Calculated properties

At the HSE06 level, CoTi2O5 (Cmcm) shows an ion-clamped dielectric constant of 4.81, an optical refractive index of 2.19, a birefringence of 0.101, an optical reflectivity at photon energies below Eg of 0.140 and an electronic contribution to the polarizability of 12.3 Å³ per formula unit. At the HSE06 + SOC level, electrons in Zr2TiPd4As4 (Pm) shows an absolute Seebeck coefficient S(T = 300 K) at doping level N = 1e+18 cm⁻³ of -2 μV K⁻¹, an absolute Seebeck coefficient S(T = 300 K) at doping level N = 1e+19 cm⁻³ of -2 μV K⁻¹, an absolute Seebeck coefficient S(T = 300 K) at doping level N = 1e+20 cm⁻³ of -3 μV K⁻¹ and an absolute Seebeck coefficient S(T = 300 K) at doping level N = 1e+21 cm⁻³ of -15 μV K⁻¹. At the r2SCAN+rVV10 level, CdInAsS (R3m) (at 300 K) shows a 100 × F_cubic/F_harmonic at classical thermal displacements of 20, a 4ph percentage of the scattering rate of heat-carrying modes of 29 and a coherence contribution to lattice thermal conductivity in percent of 0.00. According to r2SCAN+rVV10, BiAsS₃ (Pnma, no. 62) has an average phonon frequency of the Bi atoms of 73 cm⁻¹, an average phonon frequency of the As atoms of 134 cm⁻¹ and an average phonon frequency of the S atoms of 209 cm⁻¹. At the r2SCAN + SOC level, CB electrons in MgAs₂O₆ (P3̄1m, no. 162) shows a peak relaxation-time-normalized power factor at 300 K of 2.6 ×10¹⁰ W/(m K² s), a peak relaxation-time-normalized power factor at 600 K of 7.1 ×10¹⁰ W/(m K² s) and a peak relaxation-time-normalized power factor at 900 K of 13 ×10¹⁰ W/(m K² s). According to r2SCAN+rVV10 and r2SCAN, potassium iodide (Pm3̄m, no. 221) has a Fröhlich coupling constant α for electrons of 2.93, a polaron binding energy E_pol (electron) of 50 meV, an electron polaron mass of 0.54 m₀, a hole Fröhlich coupling constant of 5.56 and a mean LO phonon frequency ωLO of 16 meV. At the r2SCAN+rVV10 level, TlPb₂Cl₅ (P2₁/c, no. 14) shows a √⟨u²⟩ per Cartesian component for Tl at 298 K of 0.180 Å, a √⟨u²⟩ per Cartesian component for Pb at 298 K of 0.138 Å and a √⟨u²⟩ per Cartesian component for Cl at 298 K of 0.146 Å. At the r²SCAN level, RuGa₂ (Fddd, no. 70) (300 K) shows a heat-carrier mean free path (median) of 21 nm, a median vg of heat-carrying phonons of 2.7 km/s and a median relaxation time of heat-carrying phonons of 6.6 ps.